Simulation summary

## crystalline GaP (F-43m) containing 6.25 O_P impurities per hundred P sites (1.5×10²¹ cm⁻³), periodic dopants in charge state q = 0, undoped lattice parameters from r2SCAN, w/o SOC
HSE06 on r2SCAN geometries results
remark: not checked against measurements
calculated center of gravity of the minority-spin in-gap impurity band relative to the valence-band maximum: 1.86 eV
calculated bottom of the dopant-induced minority-spin band in the bandgap, referenced to the top of the valence band: 1.20 eV
calculated upper limit of the minority-spin band of impurity gap states above the valence-band maximum (VBM): 2.02 eV
band filling of the minority-spin impurity states in the gap: 25 %
proportion of the impurity-induced minority-spin gap states residing on oxygen: 8 %
fraction of the minority-spin in-gap impurity band localized on the nearest neighbors of O: 39 %

## HfS2 (P-3m1) with P on 1.04% of the S sites (3.1×10²⁰ cm⁻³), layered bulk, neutral dopants in a periodic supercell, undoped r2SCAN+rVV10 lattice parameters, without SOC
LAK on r2SCAN+rVV10 geometries results
remark: not checked against measurements
calculated center of gravity of the minority-spin in-gap impurity band relative to the valence-band maximum: 0.65 eV
calculated bottom of the dopant-induced minority-spin band in the bandgap, referenced to the top of the valence band: 0.63 eV
calculated upper limit of the minority-spin band of impurity gap states above the valence-band maximum (VBM): 0.67 eV
band filling of the minority-spin impurity states in the gap: 0.0 %
proportion of the impurity-induced minority-spin gap states residing on phosphorus: 35 %
fraction of the minority-spin in-gap impurity band localized on the nearest neighbors of P: 23 %